Crystal  System  Theory  Remark  Result
amorphous In-Ga-Zn oxide (In:Ga:Zn = 2:3:1)  O atom (neighbours Ga at 1.81 Å (which has 3 O), Ga at 2.08 Å (5 O), In at 2.12 Å (5 O); 2.86 Å from the defect) at an O vacancy with one H 2.3 Å away (charge 0; as H on metal; the missing O was bonded to 2 In and 1 Ga; the metals nearest to the vacant site are Ga at 1.6 Å, In at 1.9 Å, In at 3.3 Å, In at 3.4 Å and Ga at 3.6 Å)  HSE06 on r2SCAN geometries  a learned potential made the glass; this form is never the stable one in HSE06  s contribution to the local spin moment in the PAW sphere 0.006 electrons; spin-up minus spin-down p occupancy of the atom's PAW sphere 0.083 electrons
c-ZnS:Cl (F-43m) with Cl_S on 6.25% of S sites, 1.6×10²¹ cm⁻³  neutral dopants arranged periodically, fixed undoped r2SCAN cell, without spin-orbit interaction  DFT-r2SCAN  not checked against measurements; the sampled k-points may miss some valleys  Fermi level referenced to the CBM in the charged, jellium-compensated undoped cell with as many conduction electrons 1.183 eV